DFT results

Task: estimate the DFT (LDA) result for a neutral Zn vacancy (site 1 of 2) in MgZnO2 [P-421m] (32-atom cell, from the pure elements) (remark: doubtful: it includes the strain energy of another functional's geometry).
Answer: defect formation energy 6.28 eV

Task: estimate the DFT (LDA) result for a niobium-for-scandium substitution (NbSc) in cubic Laves phase ScNi2 (1 out of 8).
Answer: density of states within about 0.4 eV of the Fermi level 0.878 states/eV per atom

Task: estimate the DFT-PBEsol result for the Sc3HfC2S2(11-20) surface [#156] (8.5 Å slab).
Answer: work function 3.41 eV

Q: What does DFT-r2SCAN give for the neutral nitrogen interstitial (N_i) in Sr3Ta4O12 (strontium tantalum oxide) [#204] (38-atom host supercell)?
A: The density of states within about 0.4 eV of the Fermi level is 0.089 states/eV per atom.

Task: estimate the DFT-HSE06 result for a (110)-oriented surface of YbB6 (ytterbium boride) [#221] (8.7 Å slab) (remark: 4f levels left out).
Answer: theoretical band gap 0.00 eV
Experiment gives bulk YbB6 (Pm-3m) a band gap of 0.3 eV (approximate, B 2p to Yb 5d).

Task: estimate the DFT-r2SCAN result for an indium-for-tungsten substitution (InW) in triclinic CuWO4 (1 out of 4) (remark: not the ground state).
Answer: theoretical widest gap near the Fermi level 1.279 eV and theoretical gap between filled and empty levels 0.366 eV
Experiment gives undoped CuWO4 (P-1) a band gap of 2.25 eV.

Task: estimate the MACE-MPA-0 (machine-learned potential) result for Au2Cu3 [Immm].
Answer: energy of formation -0.01 eV/atom

Task: estimate the OFR2 result for the neutral tin vacancy (VSn) in Y4CSn2 [#139] (35-atom host supercell).
Answer: theoretical gap between filled and empty levels 0.000 eV

Task: estimate the DFT-PBEsol result for a (100)-oriented surface of Ca2Pd6Sb (calcium palladium antimonide) [#12] (19.0 Å slab).
Answer: surface energy 1.24 J/m2

Task: estimate the PBEsol+D3(BJ) result for the Cd3Zn2Se2Te3(100) surface [#44] (8.7 Å slab) (remark: doubtful: it includes the strain energy of another functional's geometry).
Answer: surface energy 0.48 J/m2

Task: estimate the r2SCAN+D3(BJ) result for AlB2-type MgB2 [#191].
Answer: density of states within about 0.4 eV of the Fermi level 0.212 states/eV per atom

Q: What does DFT-PBEsol give for the (10-10) surface of Pd2AuZn6 [P-62m] (6.4 Å film)?
A: The work function is 4.65 eV.

Q: What does rev-vdW-DF2 give for the intermetallic Nb5GaSn2(100) surface [#15] (10.6 Å slab) (remark: doubtful: it includes the strain energy of another functional's geometry)?
A: The surface energy is 1.98 J/m2.

Q: What does HISS give for a (101)-oriented surface of La2Y4Sn3O2 (lanthanum yttrium tin oxide) [#139] (9.1 Å slab)?
A: The density of states within about 0.2 eV of the Fermi level is 0.473 states/eV per atom.

Task: estimate the r2SCAN-L result for the neutral cobalt vacancy (VCo) in intermetallic WCoNi2 [#119] (relative to the pure elements, supercell of 32 atoms) (remark: doubtful: it includes the strain energy of another functional's geometry).
Answer: defect formation energy 1.80 eV

Q: What does DFT-HSE06 give for a film with its surfaces parallel to the (101) planes of intermetallic RhSn2 (≈11-Å-thick layer)?
A: The theoretical band gap is 0.00 eV.

Q: What does optB88-vdW give for the neutral lithium interstitial (Li_i) in Ag2TcI6 (silver technetium iodide) [#148] (relative to the pure elements, supercell of 36 atoms) (remark: doubtful: it includes the strain energy of another functional's geometry)?
A: The defect formation energy is -1.90 eV.

Q: What does DFT-HSE06 give for a neutral Zr vacancy (13-fold site) in Hf3ZrO [P1] (30-atom cell)?
A: The density of states within about 0.4 eV of the Fermi level is 0.473 states/eV per atom.

Q: What does DFT-r2SCAN give for intermetallic Co3Cu4 [#160]?
A: The lattice constant a is 2.492 Å, the lattice constant c is 43.62 Å, the density is 9.151 g/cm³, the mean distance to the nearest neighbour is 2.472 Å and the shortest distance between two atoms is 2.422 Å.

Q: What does DFT-r2SCAN give for the neutral selenium vacancy (Vac_Se) (next to 3 V) in PtV2Se6 (platinum vanadium selenide) [#12] (27-atom host supercell)?
A: The density of states within about 0.4 eV of the Fermi level is 0.318 states/eV per atom, the spin polarisation near the Fermi level is 69.36 %, the net spin moment of the cell is 8.047 μB and the largest spin moment on one atom is 1.647 μB.

Q: What does DFT-HSE06 give for the intermetallic Y3NiIn5(10-10) surface [#189] (12.8 Å slab) (remark: doubtful)?
A: The work function is 3.69 eV.

Task: estimate the DFT-r2SCAN result for a (001)-oriented surface of EuNiSi2 (europium nickel silicide) [#63] (8.0 Å slab) (remark: not the ground state).
Answer: surface energy 1.34 J/m2

Task: estimate the PBEsol+DMFT result for Zr2Ni2Sb (zirconium nickel antimonide) [#127].
Answer: theoretical band gap 0.00 eV

Q: What does r2SCAN+rVV10 give for the CrB-type MnB(001) surface (17.6 Å slab)?
A: The work function is 4.62 eV.